[r2SCAN ΔSCF on r2SCAN+rVV10 geometries] bare amorphous InGaZnO4 substrate, Cl atom (bonded to Si; Cl-Si 2.19 Å) of intact adsorbed Si2Cl6, areal coverage of 0.86 per square nanometer (remark: its lab check passed, but had no case like this; one small patch, and a learned potential made the glass; at best metastable, as a reacted form is lower): core-level Cl 2p3/2 binding energy (from the vacuum level of the adsorbate-free surface, calibrated to one measured line) = 204.49 eV